DFT results

Formula, Symmetry, Theory, Remark, Heat of formation [eV/atom]
alpha-NaFeO2-type sodium indate, -, PBE+D3, doubtful: it includes the strain energy of another functional's geometry, -1.71
GeSb2S4, No. 119, LAK, doubtful: it includes the strain energy of another functional's geometry, -0.10
BaCuFeAs2, No. 22, GGA-PBE, -, -0.55
In10GaSn, No. 5, GGA-PBE, -, 0.02